DFT results

baddeleyite-type hafnia, nearest-neighbor C_O–Ca_Hf pair, spin-1 defect with charge 0, at the oxygen site surrounded by 3 hafnium atoms at an average of 2.08 Å, symmetry close to C1 by DFT-HSE06 (remark: such values missed their lab check; not corrected for spin contamination) -> spin-spin dipolar zero-field splitting parameter D 17224 MHz, magnitude of the transverse zero-field splitting from dipolar spin-spin coupling alone 164 MHz
wurtzite aluminum nitride, point defect Na_Al, +2 charge state, spin-1, near-C_3v symmetry by DFT-HSE06 (remark: such values missed their lab check; the ground state is unsure; may be spin-contaminated; not corrected for spin contamination) -> spin-spin dipolar zero-field splitting parameter D 4871 MHz, magnitude of the transverse zero-field splitting from dipolar spin-spin coupling alone 0.00 MHz
diamond (carbon), nearest-neighbor Be_C–Mg_C pair, 0 charge state, spin-1, near-C_3v symmetry by r2SCAN on HSE06 geometries (remark: such values missed their lab check; not corrected for spin contamination) -> spin-spin dipolar zero-field splitting parameter D 2308 MHz, magnitude of the transverse zero-field splitting from dipolar spin-spin coupling alone 0.00 MHz
4H-silicon carbide, nearest-neighbor C_Si–Mg_Si pair, 4H, charge state +1, S = 3/2, hexagonal and quasi-cubic Si sites, approximately Cs symmetry by PBEsol on HSE06 geometries (remark: such values missed their lab check; not corrected for spin contamination; values under 150 MHz may be the supercell's) -> spin-spin dipolar zero-field splitting parameter D 479 MHz, magnitude of the transverse zero-field splitting from dipolar spin-spin coupling alone 42 MHz
corundum (aluminum oxide), nearest-neighbor C_O–Ga_Al pair, q = 0, S = 1, approximate C1 symmetry by PBEsol on HSE06 geometries (remark: such values missed their lab check; not corrected for spin contamination; values under 150 MHz may be the supercell's) -> spin-spin dipolar zero-field splitting parameter D 18127 MHz, magnitude of the transverse zero-field splitting from dipolar spin-spin coupling alone 145 MHz
cassiterite (tin dioxide), point defect Cd_Sn, charge 0, S = 1, approximately D2h symmetry by DFT-HSE06 (remark: such values missed their lab check; not corrected for spin contamination; values under 150 MHz may be the supercell's) -> spin-spin dipolar zero-field splitting parameter D -967 MHz, magnitude of the transverse zero-field splitting from dipolar spin-spin coupling alone 3 MHz
c-indium(III) oxide, nearest-neighbor N_O–N_O pair, q = +2, S = 1, approximate C2 symmetry by DD-PBE0 on HSE06 geometries (remark: such values missed their lab check; not corrected for spin contamination) -> spin-spin dipolar zero-field splitting parameter D 20836 MHz, magnitude of the transverse zero-field splitting from dipolar spin-spin coupling alone 233 MHz